Formula  System  Functional  Remark  Activation barrier from the separately adsorbed reactants [eV]
reaction MoCl5* + Si* → MoCl4* + SiCl* on Si-terminated tetragonal MoSi2(112)  -  rev-vdW-DF2  this method missed its lab check; the surface itself rearranges; a lower path, on which other bonds change too, may exist; further bonds break past the saddle  0.83
Cl abstraction from Cp2ScCl* by AlCl2* yielding Cp2Sc* and AlCl3* on the Al/Sc termination of Al3Sc(111)  -  optB88-vdW//rev-vdW-DF2  the same calculation in rev-vdW-DF2 missed its lab check  0.44
reaction Mo((CH3)3CN)2Cl2* + Al(CH3)3* → Mo((CH3)3CN)2Cl* + Al(CH3)3Cl* on Mo(110)  -  optB88-vdW//rev-vdW-DF2  the same calculation in rev-vdW-DF2 missed its lab check; only an estimate, as no saddle converged  0.97
the reaction BF* + H* → HF* + B* on Ru(0001)  -  RPBE//rev-vdW-DF2  -  2.47
conversion of adsorbed Ir(CH2CHCH2)3 and adsorbed oxygen into adsorbed Ir(CH2CHCH2)2 and adsorbed CH2CH(CH2)O on Ir(111)  -  r2SCAN+rVV10//rev-vdW-DF2  the same calculation in rev-vdW-DF2 missed its lab check; only an estimate, as no saddle converged  0.48
reaction Ti(CH3CH(CH3)O)4(NH2)* + H* → Ti(CH3CH(CH3)O)3(NH2)* + CH3CH(CH3)OH* on N/Ti-terminated TiN(100)  -  RPBE//rev-vdW-DF2  the saddle is only one stage's, and another may be higher; the barrier may be too low, as DFT didn't follow the whole path; DFT didn't follow the whole path  1.03
TiCl4(ads) + AlCl2(ads) → AlCl3(ads) + TiCl3(ads) on Al-terminated γ-TiAl(110)  -  rev-vdW-DF2  this method missed its lab check  0.38
conversion of adsorbed C2H5 and adsorbed oxygen into adsorbed CH3CH and adsorbed OH on Rh(111)  -  rev-vdW-DF2  this method missed its lab check  1.29
conversion of adsorbed N(CH3)3 and adsorbed oxygen into adsorbed CH3N(CH2)CH3 and adsorbed OH on W(110)  -  optB88-vdW//rev-vdW-DF2  the same calculation in rev-vdW-DF2 missed its lab check  1.49
step in which adsorbed TiF4 and adsorbed AlCl2 react to give adsorbed AlCl2F and adsorbed TiF3 on Al-terminated Al3Ti(110)  -  r2SCAN+rVV10//rev-vdW-DF2  the same calculation in rev-vdW-DF2 missed its lab check  0.62
hydrogenation of the surface acac ligand to Hacac* by CH3OH*, leaving CH3O*, on Co(0001)  Hacac: acetylacetone (enol), acac: acetylacetonate  RPBE//rev-vdW-DF2  -  0.65
conversion of adsorbed CH3N(CH2)CH2CH(CH3)O and adsorbed oxygen into adsorbed CH3N(CH)CH2CH(CH3)O and adsorbed OH on Ni(111)  -  RPBE//rev-vdW-DF2  -  1.31
RuO(OH)* + H* → RuO* + H2O* on Al-terminated RuAl(100)  -  RPBE//rev-vdW-DF2  a lower path, on which other bonds change too, may exist; only an estimate, as no saddle converged  1.30
the reaction Ta(CH3CH(CH2)CH3)Br4* + H* → TaBr4* + CH3CH(CH3)CH3* on Al-terminated Al3Ta(110)  -  RPBE//rev-vdW-DF2  -  0.58